PtSi deposition on the Si-terminated (011) face of PtSi (indexed with b < a < c) by thermal ALD with successive exposures to PtF6 and SiH3Cl, doses: 10 Pa for 2 s then 100 Pa for 10 s, with 5 s purges | a mean-field microkinetic model on r2SCAN+rVV10//rev-vdW-DF2 (worse than guessing on published processes) (remark: this model missed its lab check; some by-products' volatility is assumed; saturation is unsure, as dense layers rebuild the surface; no growth of PtSi; that may be false, as this functional puts deposition too far uphill) | net Pt growth per cycle at 200 °C: 0.00 atoms/nm² | net Si growth per cycle at 200 °C: 0.00 atoms/nm² | net Pt growth per cycle at 300 °C: 0.00 atoms/nm² | net Si growth per cycle at 300 °C: 0.00 atoms/nm²